When the reaction O-H* + Ru(EtCp)2 → O-Ru(EtCp)* + EtCpH (Ru(EtCp)2 = bis(ethylcyclopentadienyl)ruthenium) at a full inhibitor layer of butanoic acid (bound by nPrCOOH + OH* → C4H7O2* + H2O; 3.4 per nm²), less one molecule per cell, on amorphous SiO2 surface bearing 4.1 OH groups per nm² (simulation cell cross-section 1.45 nm²) is calculated with ωB97M-V//r2SCAN+rVV10 (remark: not checked against measurements; an unconfirmed saddle; one patch of a glass that a learned potential made; the slab has a lower form), the saddle-point energy relative to the isolated reactants is 1.34 eV and the energy barrier with respect to the adsorbed state is 2.25 eV.
We ran r2SCAN+rVV10 on the reaction [C6H5S]* + Mo(CO)6 → [C6H5S]Mo(CO)5* + CO at a full inhibitor layer of benzenethiol (bound by PhSH + NH2* → C6H5S* + NH3; 3.4 per nm²), less one molecule per cell, on amorphous Si3N4 with surface densities of 4.3 NH2 and 4.3 NH per nm² (simulation cell cross-section 1.16 nm²) (remark: not checked against measurements; from a constrained structure, not a true saddle; its edge-sharing tetrahedra may be unusually reactive; one patch of a glass that a learned potential made; the slab has a lower form) and found that its saddle-point energy relative to the isolated reactants is 1.73 eV and its energy barrier with respect to the adsorbed state is 2.22 eV.
When the reaction [C8H17S]* + Mo(CO)6 → [C8H17S]Mo(CO)5* + CO at a full inhibitor layer of 1-octanethiol (bound by OctSH + OH* → C8H17S* + H2O; 4.5 per nm²) on amorphous Al2O3 surface bearing 7.2 OH groups per nm² (simulation cell cross-section 1.11 nm²) is calculated with optB88-vdW//r2SCAN+rVV10 (remark: not checked against measurements; a higher saddle may lie on the way; an unconfirmed saddle; one patch of a glass that a learned potential made; the slab has a lower form), the saddle-point energy relative to the isolated reactants is 1.94 eV and the energy barrier with respect to the adsorbed state is 2.56 eV.
When the reaction Hf(NEtMe)4 → C12H31HfN4* + H* (by C-H scission; Hf(NEtMe)4 = tetrakis(ethylmethylamido)hafnium) at a full inhibitor layer of ethanol (bound by EtOH → C2H5O* + ½ H2; 6.7 per nm²), less one molecule per cell, on bare tungsten(110) (simulation cell cross-section 1.48 nm²) is calculated with optB88-vdW//r2SCAN+rVV10 (remark: not checked against measurements; the reference layer relaxed to a lower form), the saddle-point energy relative to the isolated reactants is 0.97 eV, the energy barrier with respect to the adsorbed state is 2.04 eV, the ΔETS = ETS(with inhibitor) − ETS(without inhibitor), best site on each surface is 3.70 eV and the reaction energy from the separated reactants to the adsorbed products is 0.05 eV.
We ran r2SCAN+rVV10 on the reaction O-H* + Ru(EtCp)2 → O-Ru(EtCp)* + EtCpH (Ru(EtCp)2 = bis(ethylcyclopentadienyl)ruthenium) at a full inhibitor layer of ethanol (bound by EtOH + OH* → C2H5O* + H2O; 4.7 per nm²), less one molecule per cell, on amorphous Ta2O5 surface bearing 4.7 OH groups per nm² (simulation cell cross-section 1.27 nm²) (remark: not checked against measurements; from a constrained structure, not a true saddle; one patch of a glass that a learned potential made; the slab has a lower form) and found that its saddle-point energy relative to the isolated reactants is 0.88 eV, its energy barrier with respect to the adsorbed state is 1.74 eV and its ΔETS = ETS(with inhibitor) − ETS(without inhibitor), best site on each surface is 0.75 eV.
We ran rev-vdW-DF2//r2SCAN+rVV10 on the reaction RuO4 → RuO3* + O* at a full inhibitor layer of CF3COOH (bound by CF3COOH → C2O2F3* + ½ H2; 6.3 per nm²), less one molecule per cell, on bare ruthenium(0001) (simulation cell cross-section 1.57 nm²) (remark: not checked against measurements; the inhibitors move aside, over an unknown barrier; the top may be a constrained point on the way into the layer) and found that its saddle-point energy relative to the isolated reactants is 0.88 eV and its ΔETS = ETS(with inhibitor) − ETS(without inhibitor), best site on each surface is 5.42 eV.
We ran r2SCAN+rVV10 on the reaction Hf(NMe2)4 → C8H23HfN4* + H* (by C-H scission; Hf(NMe2)4 = tetrakis(dimethylamido)hafnium) at a full inhibitor layer of 3-hexyne (bound by hexyne → C6H9* + ½ H2; 3.3 per nm²), less one molecule per cell, on bare molybdenum(110) (simulation cell cross-section 1.54 nm²) (remark: not checked against measurements) and found that its saddle-point energy relative to the isolated reactants is -0.23 eV, its energy barrier with respect to the adsorbed state is 0.65 eV, its ΔETS = ETS(with inhibitor) − ETS(without inhibitor), best site on each surface is 3.01 eV and its reaction energy from the separated reactants to the adsorbed products is -1.19 eV.
We ran optB88-vdW//r2SCAN+rVV10 on the reaction [C6H13S]* + MoCl5 → Cl* + [C6H13S]MoCl4 at a full inhibitor layer of hexanethiol (bound by HexSH → C6H13S* + ½ H2; 5.6 per nm²), less one molecule per cell, on bare TiN(100) (1.78 nm² cell) (remark: not checked against measurements; from a constrained structure, not a true saddle; the products lie above the transition state) and found that its saddle-point energy relative to the isolated reactants is -0.45 eV.
When the reaction [C4H9S]* + Ru(EtCp)2 → EtCp* + [C4H9S]Ru(EtCp) (Ru(EtCp)2 = bis(ethylcyclopentadienyl)ruthenium) at a full inhibitor layer of butanethiol (bound by BuSH → C4H9S* + ½ H2; 6.1 per nm²), less one molecule per cell, on bare cobalt(0001) (simulation cell cross-section 1.47 nm²) is calculated with r2SCAN+rVV10 (remark: not checked against measurements; a structure isn't fully relaxed; an inhibitor lifts off the surface, over an unknown barrier; from a constrained structure, not a true saddle), the saddle-point energy relative to the isolated reactants is 3.24 eV and the energy barrier with respect to the adsorbed state is 3.82 eV.
We ran ωB97M-V//r2SCAN+rVV10 on the reaction [C5H7O2]* + HfCp2Cl2 → Cl* + [C5H7O2]Hf(C5H5)2Cl* (HfCp2Cl2 = dichlorobis(cyclopentadienyl)hafnium) at a full inhibitor layer of acetylacetone (enol) (bound by Hacac + OH* → C5H7O2* + H2O; 3.3 per nm²) on amorphous HfO2 surface bearing 6.7 OH groups per nm² (simulation cell cross-section 1.19 nm²) (remark: not checked against measurements; from a constrained structure, not a true saddle; one patch of a glass that a learned potential made) and found that its saddle-point energy relative to the isolated reactants is 1.28 eV and its energy barrier with respect to the adsorbed state is 2.09 eV.
When the reaction Si-O + HBr → Si-Br + H-O of one molecule with one Si-O bond in porous organosilica glass (SiCOH) with Me/Si = 2/3 (simulation cell: Si27C18O45H54) (one representative site, d(Si–O) = 1.62 Å, ∠Si–O–Si = 141°, attacked Si bound to 3 O + 1 C, leaving O to 2 Si) is calculated with rev-vdW-DF2 on r2SCAN+rVV10 geometries (remark: barely checked against measurements; the glass is a bond-switching model; probably about 0.2 eV too low, to judge by coupled cluster on molecules), the ΔE‡ (relative to the separated gas molecule and glass) is 1.04 eV and the energy barrier relative to the most stable pre-reaction complex at the bond is 1.38 eV.
When the reaction Hf(NEtMe)4 → C12H31HfN4* + H* (by C-H scission; Hf(NEtMe)4 = tetrakis(ethylmethylamido)hafnium) at a full inhibitor layer of butanethiol (bound by BuSH → C4H9S* + ½ H2; 6.1 per nm²), less one molecule per cell, on bare Cu(111) (1.48 nm² cell) is calculated with r2SCAN+rVV10 (remark: not checked against measurements; an unconfirmed saddle), the saddle-point energy relative to the isolated reactants is 1.76 eV, the energy barrier with respect to the adsorbed state is 2.44 eV and the ΔETS = ETS(with inhibitor) − ETS(without inhibitor), best site on each surface is 3.08 eV.